Calculated properties

formula; case; method; remark; segregation energy relative to a substitutional site in bulk Ru (negative = favorable segregation) [eV]
hcp Ru (11-23)[1-100] symmetric tilt grain boundary containing Zr; solute on the Ru site 2.6 Å away from the interface plane, boundary area of 0.83 nm² per solute atom; DFT (r2SCAN); this method missed its lab check; -0.27